Calculated properties

* β-Si₃N₄(0001) functionalized with NH₂ at 6.0/nm² and NH at 6.0/nm², band of the antisymmetric Si-N stretch of N bonded to Hf and two Si (one mode per cell) at the reacting site after the step N-HfCl2(NH2)* + NH3 → N-HfCl(NH2)2* + HCl (earlier: HfCl4 binds at N-H and loses Cl as HCl, then NH3 replaces the grafted group's Cl with NH2, releasing HCl), 1.5 nm² surface cell: r2SCAN+rVV10 (remark: such values missed their lab check in r2SCAN+rVV10; the product may have lower forms) harmonic vibrational frequency 1080 cm-1, harmonic freq. (deuterated, H → D) 1078 cm-1
* Ge(100)-(2×1), with one OH and one H on each dimer, and every OH on the same side of the row, reaction O-H* + Ta(NMe2)5 → O-Ta(NMe2)4* + HNMe2 (first ligand exchange), 1.28 nm² cell: r2SCAN+rVV10 (remark: not checked against measurements) reactant adsorption energy (negative if bound) -1.04 eV, overall reaction energy, from separated reactants to separated products -1.28 eV, energy change from the separated reactants to the separated products, at the energetically preferred site found -1.52 eV, E(adsorbed products) − E(separated reactants), before desorption -2.30 eV, desorption energy E_des (gaseous product) 1.02 eV